Calculated properties

We ran r2SCAN on RhSbSe (No. 29) and found that its total magnetic moment per atom is 0.00 μB per atom.

When RbZnAlAs₂ (No. 119) is calculated with r2SCAN, the total magnetic moment per atom is 0.00 μB per atom.

We ran PBEsol on Mg₃Al₈Si₃P₁₄ (No. 1) and found that its total magnetic moment per atom is 0.00 μB per atom.

When ordered In₀.₅Ga₁.₅O₃ (No. 148) is calculated with r2SCAN, the total magnetic moment per atom is 0.00 μB per atom.